Computed values

DFT (LDA) run on Si6C5Ge [Pm, No. 6], neutral vacant C site (site 3 of 5), 24-atom cell, from the pure elements (remark: doubtful: it includes the strain energy of another functional's geometry) finished: formation energy = 3.19 eV